Formula & Space group & Case & experimental value & Theory & Remark & Result \\
\hline
antifluorite potassium monoxide & - & (110) slab, 9.0 Å thin film & - & MACE-MPA-0 (machine-learned potential) & - & γ_surf 0.29 J/m² \\
S1 Se3 Sn2 & #7 & isolated sheet, layer count 2 & - & PET-MAD-S 1.6+D3(BJ) (machine-learned potential) & - & cleavage energy E_cl 0.32 J/m² \\
B1 Co2 Ni2 Y1 & #21 & - & - & PBE & doubtful & magnetic moment per atom 0.20 μ_B/atom \\
B19 TiPt & - & (100) slab, 13.7 Å thin film & - & MEAM (force field) & - & γ_surf 2.52 J/m² \\
PdS2 (palladium disulfide) & - & point defect S_Pd[0] in a sheet, in the sulfur-rich limit, using a cell of 24 atoms & - & MACE-MPA-0 (machine-learned potential) & - & E_form 1.01 eV \\
beta-Si3N4 & P63/m & neutral N vacancy (site 1 of 2), 28-atom cell & undoped Si3N4 (amorphous): band gap 5.0 eV (approximate value) & HSE06 & - & calculated largest energy gap near the Fermi level 2.001 eV; calculated occupied-unoccupied gap 0.000 eV \\
Ag1 Pb1 Y1 & #189 & (10-10) slab, 6.5 Å thin film & - & PBE & - & calculated band-gap energy 0.00 eV \\
Fe3 Ni5 & #10 & - & - & LDA & doubtful & density of electronic states g(E) within roughly 0.4 eV on either side of the Fermi level 1.258 states/eV per atom \\
O6 Pb2 V1 Y1 & #38 & (010) slab, 12.4 Å thin film & - & PBEsol & - & electron affinity 4.18 eV \\
K4Br3Cl & Im-3m & - & - & PBE & - & orientationally averaged effective hole mass (harmonic average) 1.181 m_e; energy of mixing ΔE_mix (reference states: KCl and KBr, both in space group Pm-3m) 5.989 meV/atom; Hill shear modulus 8.16 GPa; E_VRH 21.11 GPa; ω_max(Γ) of the simulation cell 117.2 1/cm; ν (Hill average) 0.293 \\
Mg2 S1 Se1 & #160 & (11-20) slab, 4.1 Å thin film & - & r2SCAN & - & electron affinity 3.01 eV \\
Al3 As1 P2 & #156 & (11-20) slab, 5.9 Å thin film & - & PBE+D3 & - & electron affinity 5.00 eV \\